Computed values

- BiSb5Te9 (space group Cm), freestanding sheet, 2-layer: r2SCAN+D3(BJ) cleaving energy 0.32 J m-2
- LiSbSe2 (space group P4/nmm), sheet, 2 layers: PBE+D3 cleaving energy 0.60 J m-2